DFT results

| Formula | Space group | Theory | Remark | Highest-frequency Γ mode without LO–TO splitting [cm⁻¹] |
|---|---|---|---|---|
| Mg3Ge2O7 | Cmc2_1 | MACE-MPA-0 (machine-learned potential) | without LO-TO splitting | 692 |